formula  symmetry  case  theory  result
triclinic Cu2C3S3  P-1, #2  -  PBEsol+DMFT  largest screened d-shell local moment in the paramagnetic phase 0.030 μB; maximum instantaneous local moment of a d shell 0.464 μB
rhombohedral Ta2Nb5  R-3m, #166  (0001) surface plane, slab thickness = 13.3 Å  PBEsol+DMFT  largest screened d-shell local moment in the paramagnetic phase 0.176 μB; maximum instantaneous local moment of a d shell 1.763 μB; m*/m_band 1.081
Hf4TiS10  P-3m1  Sb substituting for Ti, 1 in 4  PBEsol+DMFT  largest screened d-shell local moment in the paramagnetic phase 0.071 μB; maximum instantaneous local moment of a d shell 1.393 μB
cubic Fe2Al3Si  Fd-3m, #227  -  PBEsol+DMFT  largest screened d-shell local moment in the paramagnetic phase 0.240 μB; maximum instantaneous local moment of a d shell 1.644 μB